Simulation summary

1. Zr3GeO8 (space group Pmmm): GGA-PBEsol hole mass (harmonic mean over directions) 2.071 m_e, shear modulus (Hill average) 94.81 GPa, Young's modulus (Hill average) 247.1 GPa, Poisson's ratio (Hill average) 0.303, longitudinal speed of sound in a polycrystal 7.828 km/s
2. MgPb2Se3 (space group P-3m1), +2.4% equibiaxial strain in (0001): DFT-LDA (remark: doubtful: the gap is so narrow that the bands may be inverted) hole mass (harmonic mean over directions) 0.141 m_e